Computed values

We ran r2SCAN meta-GGA on the (C(O) + Hf(Al)) complex in alpha-Al2O3 (lowest-energy configuration for each charge state) (remark: not checked against measurements) and found that its min eig(P_ij), elastic dipole tensor, q = -1, E_F − E_VBM = 0 (positive for expansion) is 18.1 eV, its middle eigenvalue of the elastic dipole tensor, charge state -1, E_F at the valence band maximum (positive for lattice expansion) is 31.6 eV and its highest principal component of the elastic dipole tensor, P_max (charge state -1, Fermi level at the valence band maximum, positive for expansion of the host) is 33.5 eV.

We ran HSE06 hybrid DFT on the point defect Cd(Ge) in Ge (lowest-energy configuration for each charge state) and found that its lowest eigenvalue of the elastic dipole tensor in charge state 0 (positive for lattice expansion) is 2.6 eV, its intermediate principal elastic dipole component, charge 0 (sign convention: positive = expansive) is 2.6 eV and its largest principal value of the elastic dipole tensor in charge state 0 (positive for lattice expansion) is 10.1 eV.

When the (B(Ga) + Mg(Ga)) complex in GaN (lowest-energy configuration for each charge state) is calculated with HSE06 hybrid DFT (remark: not checked against measurements), the min eig(P_ij), elastic dipole tensor, q = -1, E_F − E_VBM = 0 (positive for expansion) is -14.6 eV, the middle eigenvalue of the elastic dipole tensor, charge state -1, E_F at the valence band maximum (positive for lattice expansion) is -12.4 eV and the highest principal component of the elastic dipole tensor, P_max (charge state -1, Fermi level at the valence band maximum, positive for expansion of the host) is -11.9 eV.

We ran HSE06 hybrid DFT on the point defect Rh(Sn) in rutile O2Sn (lowest-energy configuration for each charge state) (remark: the supercell may bias an open shell's anisotropy; not checked against measurements) and found that its min eig(P_ij), elastic dipole tensor, q = +1, E_F − E_VBM = 0 (positive for expansion) is -9.7 eV, its middle eigenvalue of the elastic dipole tensor, charge state +1, E_F at the valence band maximum (positive for lattice expansion) is -7.3 eV and its highest principal component of the elastic dipole tensor, P_max (charge state +1, Fermi level at the valence band maximum, positive for expansion of the host) is -5.7 eV.